| crystal | space group | case | method | remark | result |
|---|---|---|---|---|---|
| monoclinic Ga2O3 | - | lithium-for-gallium substitution, charge 0, spin 1, on the Ga site with 4 O at a mean 1.84 Å, about C1 symmetry, nucleus: O with 3 Ga at 1.85 to 1.93 Å, 2.72 Å from the atom with the most spin | DD-PBE0 on HSE06 geometries | - | isotropic ¹⁷O hyperfine constant A_iso -3.99 MHz; A_dip(¹⁷O) (A∥ = A_iso + 2A_dip) -3.04 MHz; CQ(¹⁷O) 6.07 MHz; Voronoi spin population of the atom 0.039 electrons |
| ligand exchange Hf(N(CH3)2)4 + SiH(CH3)3 → HfH(N(CH3)2)3 + Si(CH3)3(N(CH3)2) in the gas phase | - | - | transition-state theory with Eckart tunneling on ωB97M-V//ωB97X-D3(BJ) | not checked against measurements | log10 of the high-pressure-limit rate constant (cm³ molecule⁻¹ s⁻¹) at 100 °C -23.5; log10 of the high-pressure-limit rate constant (cm³ molecule⁻¹ s⁻¹) at 200 °C -22.1; log10 of the high-pressure-limit rate constant (cm³ molecule⁻¹ s⁻¹) at 300 °C -21.1; log10 of the high-pressure-limit rate constant (cm³ molecule⁻¹ s⁻¹) at 400 °C -20.4 |
| reaction Ni(acac)2* → Ni(CH3C(O)CHC(CH2)O)(acac)* + H* on Ni/Si-terminated NiSi(111) precovered with 2.6 N(CH3)2 per nm² | - | 1.54 nm² cell, acac: acetylacetonate | harmonic transition-state theory on rev-vdW-DF2 | this method missed its lab check on clean surfaces' barriers; a lower path, on which other bonds change too, may exist; only an estimate, as no saddle converged; may be too fast, as any rise to the separated fragments isn't counted | log10 of the reactive sticking coefficient at 300 °C, neglecting site blocking by the layer -11.4 |
| TeZn | - | tin-for-zinc substitution, total magnetization (μB): 0 for q = +2, 1 for q = +1 | HISS | - | generalized coordinate change ΔQ, charge states +2/+1 3.38 amu^½ Å; largest atomic displacement between the +2 and +1 charge states 0.13 Å |
| amorphous In-Ga oxide (In:Ga = 1:2) | - | O atom (neighbours Ga at 1.86 Å (which has 6 O), Ga at 1.96 Å (6 O), In at 2.10 Å (6 O), Ga at 2.16 Å (5 O)), defect-free, quenched sample 1, 1 eV broadening, energy scale calibrated to ZnO's measured peak | r²SCAN with a full core hole | not checked against measurements; a learned potential made the glass | absolute height of the 1st of 3 peaks in the oxygen K-edge absorption spectrum 0.89 Mb; σ_abs at O K-edge peak 2 of 3 0.95 Mb; maximum cross-section of the 3rd of 3 peaks in the O K-edge absorption spectrum 0.70 Mb |
| SiH2F* → SiH2* + F* on Si-terminated HfSi(210) (b < c < a) | - | - | RPBE//rev-vdW-DF2 | - | transition-state energy relative to the adsorbed reactant 0.33 eV |
| pristine RuAl(110) | - | ordered monolayer of the sulfonic acid C12H26O3S (R-SO3H → RSO3* + ½ H2, R = dodecyl) | optB88-vdW on rev-vdW-DF2 geometries | this kind of calculation missed its lab check; r2SCAN+rVV10's magnetism here may be an artefact | most favorable packing density by energy per molecule (3.19 or 3.99) 3.19 molecules/nm² |
| Ta2Si | I4/mcm | free-standing 0.41 nm thick (100) film, 4 atomic layers, both faces Si-terminated | PBEsol + non-self-consistent spin-orbit coupling on rescaled r²SCAN geometries | - | density of states at the Fermi level 0.924 states/(eV atom) |